Simulation summary

Calculations on a complex of a Hf vacancy defect and Hf-site Ti in hafnium(IV) silicate (HfSiO$_4$) (space group I4$_1$/amd, #141) (charge -2, atom: Ti with 7 O at 1.83 to 2.16 Å, part of the defect) with HSE06 ΔSCF on r2SCAN geometries (remark: such values missed their lab check, which had only other elements) yield a core-level Ti 2p binding-energy shift (relative to Ti on Hf's site at charge 0) of -0.88 eV.
With LAK ΔSCF on r2SCAN geometries, we obtain for a Ti atom (bonded to 3 O at 1.91 to 2.14 Å and 4 N at 2.07 to 2.58 Å; bonded to the added O; 0.4 Å outside the electrode's outer plane) at O on N's site (in the electrode's outer plane) in a stack of monoclinic ZrO$_2$(010) sandwiched between TiN(001) electrodes with an excess of 5.5 O atoms/nm² (remark: atoms' shifts narrowly missed their lab check; one small model of the interface) a core-level Ti 2p binding-energy shift (relative to the same atom without the defect) of 0.01 eV.